DFT results

Ba2F2BrI [P4mm], S substituting for Br (SBr), 1/4 substitution by HSE06 → substitution energy E_sub 2.69 eV
Hf3Sn2S3Se7 [P3m1], Cl substituting for S (ClS) (site 2 of 3), 1/9 substitution by BEEF-vdW (remark: doubtful: it includes the strain energy of another functional's geometry) → substitution energy E_sub 0.10 eV
TiPdSi [Pnma], Ge substituting for Si (GeSi), 1/8 substitution by SevenNet-l3i5+D3(BJ) (machine-learned potential) → substitution energy E_sub 0.48 eV
stannic sulfide (SnS2) [I41/amd], Na substituting for Sn (NaSn), 1/8 substitution by AM05 (remark: doubtful: it includes the strain energy of another functional's geometry) → substitution energy E_sub 1.28 eV
ScPdIn2 [C2/m], Sn substituting for In (SnIn) (12-fold site), 1/16 substitution by r²SCAN → substitution energy E_sub 0.06 eV
YCrO4F [C2/m], Br substituting for O (site 1 of 3), 1 in 16 by HSE06 → substitution energy E_sub 1.61 eV
Zr2TiSnTe8 [P2/m], Se substituting for Te (next to 1 Sn, 1 Ti and 1 Zr), 1 in 16 by LDA (remark: doubtful: it includes the strain energy of another functional's geometry) → substitution energy E_sub -0.53 eV
LaAu7Zn5 [C2], Pt substituting for Au (PtAu) (next to 9 Au, 1 La and 4 Zn), 1/14 substitution by r2SCAN+rVV10 (remark: doubtful: it includes the strain energy of another functional's geometry) → substitution energy E_sub -0.31 eV
YScPd4Sn2 [R-3m], Al substituting for Sn (AlSn), 1/8 substitution by PBEsol (remark: doubtful) → substitution energy E_sub -0.18 eV
Sr2SbSnAs [P-1], Si substituting for As (SiAs), 1/6 substitution by HSE06 → substitution energy E_sub 2.56 eV
CdI3 [C2], Cl substituting for I (ClI) (site 2 of 4), 1/36 substitution by r²SCAN → substitution energy E_sub 0.24 eV
Au3Cu [Pmmn], Hg substituting for Au (HgAu) (site 2 of 2), 1/24 substitution by r²SCAN → substitution energy E_sub 0.26 eV
L12 TiRh3, Re substituting for Ti (ReTi), 1/8 substitution by optPBE-vdW (remark: doubtful: it includes the strain energy of another functional's geometry) → substitution energy E_sub 1.70 eV
Bi2Si3O9 [P63/m], Ag substituting for Bi (AgBi), 1/4 substitution by HSE06 (remark: doubtful: it includes the strain energy of another functional's geometry) → substitution energy E_sub 6.00 eV
B20 PdAl, W substituting for Pd (WPd), 1/16 substitution by HSE06 → substitution energy E_sub 3.94 eV
WRh3 [P63/mmc], vanadium substituting for W, 1/6 substitution by PBEsol → substitution energy E_sub -0.49 eV